Computed values

## germanium (Ge), complex of a substitutional B atom and a substitutional S atom (B(Ge)–S(Ge)), at the measured lattice, charge 0, spin 1/2, about Cs symmetry, nucleus: Ge with 4 Ge at 2.44 to 2.45 Å, 3.94 Å from the atom with the most spin, mean of 2 alike
HSE06 results
remark: the isotropic part lacks core polarization
principal ⁷³Ge hyperfine value (smallest in size): -14.8 MHz
principal ⁷³Ge hyperfine value (middle in size): -15.4 MHz
principal ⁷³Ge hyperfine value (largest in size): -19.0 MHz